First-principles data

| formula | symmetry | system | method | remark | electron effective mass [m_e] |
|---|---|---|---|---|---|
| CdZnS2 | #156 | +3% isotropic strain within the (10-10) plane | vdW-DF-C09 | - | 0.13 |
| Ag2Al2SeS3 | #5 | +3% isotropic strain within the (001) plane | GGA-PBEsol | - | 0.18 |
| Zn3InAlO6 | R3m | - | r2SCAN+D3(BJ) | - | 0.27 |
| Hf2S3Se | #156 | - | GGA-PBE | - | 0.56 |
| ZrCl4 | P2/c | -4.5% uniaxial strain along [010], other dimensions held | DFT-LDA | - | 2.81 |
| CuPt-ordered Ga2PAs | - | +0.75% isotropic strain within the (0001) plane | GGA-PBE | - | 0.05 |
| hafnium germanate (HfGeO4) | #59 | - | SCAN | - | 0.29 |
| WMoSe3Te | #156 | - | DFT-LDA | doubtful | 0.53 |